Simulation summary

## Si vacancy near the SiO2/Si0.75Ge0.25(110) interface (Si0.75Ge0.25 strained to Si), Si0.75Ge0.25 side of interface 2, d = 4.5 Å, NN = 1 Ge + 3 Si
TASK results
remark: one site in one model; a nearby site is lower; a lower state of another sort isn't counted; the same calculation in HSE06 missed its lab check
-1/-2 CTL relative to the Si0.75Ge0.25 VBM: 0.76 eV